Computed values

r²SCAN run on OsCu5 (Cmmm, no. 65) finished: density ρ = 11.75 g/cm³, average nearest-neighbour interatomic distance = 2.523 angstrom, lattice parameter a = 3.706 angstrom, length of lattice vector b = 10.63 angstrom, lattice constant c = 3.646 angstrom, average Cu-site bond length (12 nearest neighbors) = 2.566 angstrom
r²SCAN run on SnGe4Se6 (C2/m, no. 12) finished: density ρ = 5.408 g/cm³, average nearest-neighbour interatomic distance = 2.629 angstrom, lattice parameter a = 6.907 angstrom, length of lattice vector b = 11.91 angstrom, lattice constant c = 6.925 angstrom, angle β between the conventional lattice vectors a and c = 107.9 deg
HSE run on ScGe2SbS5 (Cm) finished: density ρ = 3.682 g/cm³, average nearest-neighbour interatomic distance = 2.436 angstrom, lattice parameter a = 12.33 angstrom, length of lattice vector b = 5.382 angstrom, lattice constant c = 8.761 angstrom, angle β between the conventional lattice vectors a and c = 132.9 deg
r²SCAN run on HfRhPt (P63/mmc, no. 194) finished: density ρ = 16.21 g/cm³, average nearest-neighbour interatomic distance = 2.659 angstrom, lattice parameter a = 4.526 angstrom, lattice constant c = 5.502 angstrom, average Hf-site bond length (11 nearest neighbors) = 2.824 angstrom
r²SCAN run on La2Ga3Ge (Pmm2, no. 25) finished: density ρ = 6.585 g/cm³, average nearest-neighbour interatomic distance = 2.733 angstrom, lattice parameter a = 4.267 angstrom, length of lattice vector b = 4.482 angstrom, lattice constant c = 7.379 angstrom, average Ga-site bond length (3 nearest neighbors) = 2.454 angstrom
r²SCAN run on Mo2C (P-31m) finished: density ρ = 9.072 g/cm³, average nearest-neighbour interatomic distance = 2.103 angstrom, lattice parameter a = 5.217 angstrom, lattice constant c = 4.750 angstrom, average Mo-site bond length (3 nearest neighbors) = 2.107 angstrom; vs experiment: Mo2C (hexagonal, P63/mmc): density 9.12 g/cm³ (theoretical (fully dense))
r²SCAN run on ordered Mg0.4Hg0.4Zn0.2Se (R3m, no. 160) finished: density ρ = 5.636 g/cm³, average nearest-neighbour interatomic distance = 2.560 angstrom, lattice parameter a = 4.237 angstrom, lattice constant c = 51.74 angstrom, average Se-site bond length (4 nearest neighbors) = 2.594 angstrom
r²SCAN run on Sr2Cu2Ga (Immm) finished: density ρ = 5.112 g/cm³, average nearest-neighbour interatomic distance = 2.806 angstrom, lattice parameter a = 4.355 angstrom, length of lattice vector b = 5.810 angstrom, lattice constant c = 9.552 angstrom, average Ga-site bond length (4 nearest neighbors) = 2.515 angstrom